First-principles data

Calculations on a sheet of Ti$_2$Te$_2$P with r2SCAN yield a lattice parameter a of 3.649 angstrom and a thickness t measured between outermost atomic centres of 6.276 angstrom.
Experiment gives Ti2N (I41/amd) a = 4.14, c = 8.805 Å (α, tetragonal). Experiment gives Ti2N (P42/mnm) a density of 4.913 g/cm³ (X-ray density). With PBEsol, we obtain for delta′-Ti2N (I41/amd) a lattice parameter a of 4.106 angstrom, a cell parameter along the c axis of 8.775 angstrom, a mass density of 4.927 g/cm3, a mean distance to the closest neighbouring atom of 2.030 angstrom and a shortest interatomic distance of 2.030 angstrom.